Computed values

## melt-quenched amorphous Al50N50, C_N
hybrid DFT (HSE06) results
remark: this method failed its lab check in oxides; a learned potential made the glass
standard deviation of the (+2/+1) charge transition level above the VBM across sites: 0.47 eV
standard deviation of the (+1/0) charge transition level above the VBM across sites: 0.66 eV
standard deviation of the (0/-1) charge transition level above the VBM across sites: 0.32 eV
standard deviation of the (+2/0) charge transition level above the VBM across sites: 0.40 eV
standard deviation of the (+1/-1) charge transition level above the VBM across sites: 0.43 eV

## melt-quenched amorphous Al40O60, Li_Al
hybrid DFT (HSE06) results
remark: this method failed its lab check; a learned potential made the glass
standard deviation of the (0/-1) charge transition level above the VBM across sites: 0.54 eV
standard deviation of the (-1/-2) charge transition level above the VBM across sites: 0.45 eV
standard deviation of the (0/-2) charge transition level above the VBM across sites: 0.49 eV

## melt-quenched amorphous Ge33.33O66.67, As_Ge
hybrid DFT (HSE06) results
remark: this method failed its lab check; a learned potential made the glass
standard deviation of the (+1/0) charge transition level above the VBM across sites: 0.13 eV
standard deviation of the (0/-1) charge transition level above the VBM across sites: 0.65 eV
standard deviation of the (+1/-1) charge transition level above the VBM across sites: 0.29 eV

## amorphous ZrO2, Pd on Zr's site
hybrid DFT (HSE06) results
remark: this method failed its lab check; a learned potential made the glass
standard deviation of the (+1/0) charge transition level above the VBM across sites: 0.41 eV
standard deviation of the (0/-1) charge transition level above the VBM across sites: 0.62 eV
standard deviation of the (-1/-2) charge transition level above the VBM across sites: 0.54 eV
standard deviation of the (-2/-3) charge transition level above the VBM across sites: 0.22 eV
standard deviation of the (-3/-4) charge transition level above the VBM across sites: 0.46 eV
standard deviation of the (+1/-1) charge transition level above the VBM across sites: 0.15 eV